Computed values

Li2Ga2TiGeO8(110) surface (P222_1, No. 17) by r2SCAN meta-GGA -> surface energy 1.14 J m⁻²
ordered Ba1.5Sr0.5C3(210) surface (P2_1, No. 4) by r²SCAN+rVV10 -> surface energy 0.62 J m⁻²